crystal	space group	case	theory	remark	result
RbCl$_{2}$F	P4/mmm	neutral Li in an interstitial position (Li$_{i}$), 32-atom supercell, referenced to the pure elements	PBEsol	-	energy of formation -2.56 eV
rubidium lithium ruthenium fluoride (RbLiRuF$_{6}$)	P312	(11$\bar{2}$0) facet, thickness t = 5.3 Å	r2SCAN+rVV10	doubtful: it includes the strain energy of another functional's geometry	surface energy σ 0.80 J m-2
Hf3B2Bi	P63/mmc	-	r²SCAN	doubtful	DOS within ~0.4 eV of E$_{F}$ 0.373 states/eV per atom
Hf-Zr-Mo-Ir compound HfZrMoIr	F$\bar{4}$3m	-	AM05	-	DOS within ~0.4 eV of E$_{F}$ 0.848 states/eV per atom
SnHgAg$_{2}$Se$_{2}$Te$_{2}$	Fmm2	Bi at the Sn position (Bi$_{Sn}$), 1 of 4 replaced	MS-B86bl	-	DOS within ~0.4 eV of E$_{F}$ 0.299 states/eV per atom
manganese iron zinc nitride (MnFe$_{2}$ZnN)	P4/mmm	-	PBEsol	-	volume per atom 10.2 Å³/atom
Cs-Rb-Ag-Bi compound Cs$_{3}$RbAg$_{2}$Bi$_{2}$	Pm	neutral Bi vacancy (V$_{Bi}$) (site 2 of 2), 32-atom supercell, referenced to the pure elements	HSE06	doubtful: it includes the strain energy of another functional's geometry	energy of formation 2.62 eV
Ti-Pd-Al compound Ti$_{3}$PdAl$_{2}$	Cmmm	(1 0 0) facet, thickness t = 5.7 Å	r²SCAN	-	DOS within ~0.2 eV of E$_{F}$ 1.115 states/eV per atom
Fe-Co-Pt compound Fe$_{4}$Co$_{7}$Pt$_{3}$	P4mm	-	AM05	-	DOS within ~0.4 eV of E$_{F}$ 0.965 states/eV per atom; spin polarization ratio near the Fermi energy -52.79 %; largest local magnetic moment (spin contribution) 2.669 Bohr magnetons
Ga3AlPSb3	P3m1	-	LDA	-	DOS within ~0.2 eV of E$_{F}$ 0.027 states/eV per atom
Ni2Cu2Al3	R3m	(11-20) surface, 5.4 Å film	PBEsol+DMFT	-	largest long-lived d-shell local moment in the paramagnetic state 0.253 Bohr magnetons; largest unscreened (instantaneous) d-shell local moment 0.979 Bohr magnetons; m*/m$_{band}$ 1.396
rhombohedral BiAlO3	R3c	Li substituting for Al, 1 in 8	AM05	-	computed largest gap near E$_{F}$ 2.436 eV; computed energy gap between occupied and unoccupied states 0.597 eV